Calculated properties

Within LAK, ordered W<sub>0.5</sub>Mo<sub>0.5</sub>Pt [I4/mmm] is found to have a DOS near E<sub>F</sub> (about ±0.2 eV) of 0.719 states/eV per atom and an average electron speed at the Fermi level of 3.908 10⁵ m/s.
Within DFT (LDA), Hf<sub>3</sub>MgN<sub>4</sub> [Pm-3m] (shear strain of +1.2% between the [001] and [110] directions) is found to have a DOS near E<sub>F</sub> (about ±0.2 eV) of 0.147 states/eV per atom, an energy difference ΔE with respect to the unstrained lattice of 0.853 meV atom⁻¹ and a shear stress of 2.105 GPa.
Within DFT (LDA), InScSb<sub>2</sub>Te<sub>6</sub> [R3m] is found to have a DOS near E<sub>F</sub> (about ±0.2 eV) of 0.281 states/eV per atom.
Within r²SCAN+SOC, ZnSn<sub>2</sub>HgTe<sub>4</sub> [C2/m] is found to have a DOS near E<sub>F</sub> (about ±0.2 eV) of 0.388 states/eV per atom.
Within vdW-DF3-opt1, Al<sub>3</sub>CuTi<sub>2</sub> [Cmmm] (fixed Ti<sub>2</sub>PtAl<sub>3</sub> cell) is found to have a DOS near E<sub>F</sub> (about ±0.2 eV) of 0.553 states/eV per atom.
Within AM05, W<sub>2</sub>TaZrSi<sub>2</sub> [Fmm2] is found to have a DOS near E<sub>F</sub> (about ±0.2 eV) of 0.758 states/eV per atom.
CuRhZrSc [F-43m] (at 6 GPa) was studied in DFT-PBEsol, where its DOS near E<sub>F</sub> (about ±0.2 eV) equals 0.722 states/eV per atom and its average electron speed at the Fermi level equals 4.047 10⁵ m/s.
hafnium digermanide (HfGe<sub>2</sub>) [P6<sub>2</sub>22] was studied in r²SCAN-L, where its DOS near E<sub>F</sub> (about ±0.2 eV) equals 0.367 states/eV per atom.
InPd [P6/mmm] was studied in DFT-r2SCAN, where its DOS near E<sub>F</sub> (about ±0.2 eV) equals 0.414 states/eV per atom, its ħω_p (directional average) equals 5.668 eV, its Drude ħω_p (ab-plane component) equals 3.562 eV, its intraband plasma frequency ω<sub>p</sub> (E ∥ c) equals 8.426 eV, its directionally averaged resistivity–mean free path product equals 13.70 10⁻¹⁶ Ω m² and its ab-plane ρ × λ equals 26.83 10⁻¹⁶ Ω m².
Within DFT-PBEsol, AuScGe [P6<sub>3</sub>mc] (+0.5% uniaxial strain parallel to [11-20]) is found to have a DOS near E<sub>F</sub> (about ±0.2 eV) of 0.309 states/eV per atom, an energy difference ΔE with respect to the unstrained lattice of 0.183 meV atom⁻¹ and a uniaxial tensile stress (negative in compression) of 0.637 GPa.
Within TM, ScRhCu2 [P4/mmm] is found to have a DOS near E<sub>F</sub> (about ±0.2 eV) of 0.200 states/eV per atom.
Within DFT-HSE06, Ti3AlC [Pm-3m] is found to have a DOS near E<sub>F</sub> (about ±0.2 eV) of 0.425 states/eV per atom.
MoHf<sub>3</sub>N [Pm-3m] was studied in DFT-r2SCAN, where its DOS near E<sub>F</sub> (about ±0.2 eV) equals 0.490 states/eV per atom.
Within optPBE-vdW, VW [Fd-3m] (on the lattice of TaW) is found to have a DOS near E<sub>F</sub> (about ±0.2 eV) of 1.200 states/eV per atom and an average electron speed at the Fermi level of 4.071 10⁵ m/s.
Within MS0, La2Al3C [Imm2] is found to have a DOS near E<sub>F</sub> (about ±0.2 eV) of 0.539 states/eV per atom.
Al<sub>2</sub>AgAu<sub>2</sub>Sr [P-3m1] was studied in DFT-HSE06, where its DOS near E<sub>F</sub> (about ±0.2 eV) equals 0.270 states/eV per atom.
BaNi3Li2 [P6/mmm] (on the lattice of BaNi3Zn2) was studied in LAK, where its DOS near E<sub>F</sub> (about ±0.2 eV) equals 0.434 states/eV per atom, its degree of spin polarisation around E<sub>F</sub> equals -36.18 % and its maximum atom-resolved spin moment equals 0.195 μ_B.
Y<sub>2</sub>AsTe [R-3m] was studied in r²SCAN-L, where its DOS near E<sub>F</sub> (about ±0.2 eV) equals 0.392 states/eV per atom and its average electron speed at the Fermi level equals 5.853 10⁵ m/s.
Cu<sub>2</sub>Ni [I4/mmm] (ε = -2.4% along [110], all other strain components zero) was studied in optPBE-vdW, where its DOS near E<sub>F</sub> (about ±0.2 eV) equals 0.656 states/eV per atom, its average electron speed at the Fermi level equals 4.553 10⁵ m/s, its energy difference ΔE with respect to the unstrained lattice equals 4.347 meV atom⁻¹ and its uniaxial tensile stress (negative in compression) equals -4.853 GPa.
CSi<sub>5</sub> [P3m1] was studied in DFT-PBEsol, where its DOS near E<sub>F</sub> (about ±0.2 eV) equals 0.140 states/eV per atom.
Within DFT-PBEsol, MoNbVP<sub>3</sub> [R3] (under biaxial strain of +1.6% in the (0001) plane) is found to have a DOS near E<sub>F</sub> (about ±0.2 eV) of 0.478 states/eV per atom, an energy difference ΔE with respect to the unstrained lattice of 5.790 meV atom⁻¹ and an avg. in-plane stress (+ = tension) of 4.194 GPa.
V3S2 [I4/mmm] was studied in vdW-DF2, where its DOS near E<sub>F</sub> (about ±0.2 eV) equals 0.719 states/eV per atom.
PtSnTaS<sub>6</sub> [Cm] was studied in rVV10, where its DOS near E<sub>F</sub> (about ±0.2 eV) equals 0.380 states/eV per atom, its shear modulus (VRH average) equals 17.47 GPa, its modulus of elasticity (Hill average) equals 45.10 GPa and its ν (Hill average) equals 0.291.
Within DFT-PBEsol, Pt<sub>2</sub>MnSc [I4/mmm] (fixed TiMnPt<sub>2</sub> cell) is found to have a DOS near E<sub>F</sub> (about ±0.2 eV) of 0.540 states/eV per atom, an average electron speed at the Fermi level of 3.997 10⁵ m/s, a degree of spin polarisation around E<sub>F</sub> of -41.90 % and a maximum atom-resolved spin moment of 3.555 μ_B.
Within DFT (LDA), SnHf<sub>4</sub>PN<sub>2</sub> [P-6m2] is found to have a DOS near E<sub>F</sub> (about ±0.2 eV) of 0.292 states/eV per atom.
Ni2C [I4/mcm] (at 8 GPa) was studied in DFT-PBEsol, where its DOS near E<sub>F</sub> (about ±0.2 eV) equals 0.367 states/eV per atom.
Within DFT-r2SCAN, Mo<sub>2</sub>ZrTiSi<sub>2</sub> [I4mm] (fixed TiZrTa<sub>2</sub>Si<sub>2</sub> cell) is found to have a DOS near E<sub>F</sub> (about ±0.2 eV) of 0.565 states/eV per atom.
Within DFT (LDA), GaBi<sub>3</sub>P<sub>4</sub> [Pm] (fixed In<sub>3</sub>GaP<sub>4</sub> cell) is found to have a DOS near E<sub>F</sub> (about ±0.2 eV) of 0.343 states/eV per atom.
Within HISS, Pt<sub>3</sub>Ir<sub>5</sub> [P4/mmm] is found to have a DOS near E<sub>F</sub> (about ±0.2 eV) of 0.849 states/eV per atom.
CoHfGe<sub>2</sub> [P4/nmm] (+4.5% equibiaxial strain in (110), other strain components zero) was studied in r²SCAN+rVV10, where its DOS near E<sub>F</sub> (about ±0.2 eV) equals 0.469 states/eV per atom, its energy difference ΔE with respect to the unstrained lattice equals 62.02 meV atom⁻¹ and its avg. in-plane stress (+ = tension) equals 12.76 GPa.
Within DFT-r2SCAN, NbO [P4/nmm] (on the lattice of VO) is found to have a DOS near E<sub>F</sub> (about ±0.2 eV) of 0.335 states/eV per atom and an average electron speed at the Fermi level of 7.327 10⁵ m/s.
platinum ditelluride (PtTe<sub>2</sub>) [I4/mmm] was studied in DFT (LDA), where its DOS near E<sub>F</sub> (about ±0.2 eV) equals 0.700 states/eV per atom.